Task: estimate the r2SCAN result for Y₃S₂ (space group R3̄c, rhombohedral).
Answer: formation energy -1.75 eV per atom